rVV10 predicts that MgSnAt4 in C2/m has a volume of 41.2 Å³ per atom.